Calculated properties

## C₁₂H₄P₂Se₂ [P1̄]
HSE06+D3(BJ) results
remark: doubtful: it includes the strain energy of another functional's geometry
formation enthalpy: 0.46 eV per atom

## Mn₆Si [R3̄m]
SevenNet-l3i5 (machine-learned potential) results
formation enthalpy: -0.16 eV per atom